Simulation summary

compound  case  functional  remark  energy change on segregation from an interstitial site in bulk Al3Sc (negative if energetically favourable) [eV]
interstitial N at the coincidence interface of Al3Sc(111) with N-terminated wurtzite AlN(000-1)  most stable interstitial configuration, interfacial area of 1.16 nm² per solute, 4:13 surface-cell matching, rotated 13.9°, strains of 3.2% and 3.2% applied to AlN  r²SCAN  not checked against measurements; an idealized interface, with no sites tried inside the AlN  -1.56